Calculated properties

transition-state theory on optB88-vdW//r²SCAN+rVV10 (no better than guessing on published processes) predicts that the initial uptake of HfCl4 after the inhibitor (dimethylamino)trimethylsilane (100 Pa; a full layer wherever it stays) on bare Cu(111) versus methylated amorphous SiO2 (a model of SiOCH), with 2.8 Si-CH3 and 1.4 OH per nm² (precursor at 10 Pa) (remark: r2SCAN+rVV10 missed its lab check on sticking probabilities; first steps on ideal surfaces, not a film's selectivity; one patch of a glass that a learned potential made; the limits are for a further step that takes 1 s or no time; the slab may have a lower form; this approach missed its lab check on selectivity) has a lower bound on log10 of the ratio of uptake rates, Cu(111) to SiOCH, at 150 °C of -3.5, a lower bound on log10 of the ratio of uptake rates, Cu(111) to SiOCH, at 250 °C of -5.2, a lower bound on log10 of the ratio of uptake rates, Cu(111) to SiOCH, at 350 °C of -6.3, an upper bound for the uptake rate on Cu(111) relative to that on SiOCH, as log10, at 150 °C of 4.5, an upper bound for the uptake rate on Cu(111) relative to that on SiOCH, as log10, at 250 °C of 4.4 and an upper bound for the uptake rate on Cu(111) relative to that on SiOCH, as log10, at 350 °C of 4.3.